Calculated properties

- Br$_2$ on the 0.25 ML hcp-O (2×2) precovered Ru(0001) surface, coverage 0.99 per nm², reacted: split into 2 × Br (on Ru), 1 Br-Br bond opened: r²SCAN+rVV10 shortest bond from adsorbate Br to surface Ru 2.58 Å